DFT results

Within r²SCAN ΔSCF, an O atom (neighbours Zn at 2.00 Å (which has 4 O), Zn at 2.02 Å (4 O), Zn at 2.08 Å (4 O), In at 2.15 Å (5 O); 2.62 Å from the defect) at interstitial H (charge -1; as H on metal; nearest metals Zn at 1.8 Å, In at 1.9 Å, Zn at 2.7 Å, Ga at 2.7 Å and In at 2.8 Å) in low-density a-InGaZnO$_4$ model with ρ = 5.24 g·cm⁻³ (remark: not checked against measurements; a learned potential made the glass; usually not the lowest form at this charge; includes a lasting rearrangement of the glass; without the cell's charged background, about 0.2 eV higher per unit of positive charge) is found to have an E$_B$(O 1s) − ⟨E$_B$(O 1s, defect-free film)⟩ of -0.69 eV.